First-principles data

AgCu3Al2 in P3m1, No. 156 was studied in DFT (PBEsol), where its product of resistivity and electron mean free path along the c direction equals 9.652 10⁻¹⁶ Ω m².
Within MS2, In4NAs3 in Amm2, No. 38 is found to have a DOS near E_F (about ±0.2 eV) of 0.146 states/eV per atom.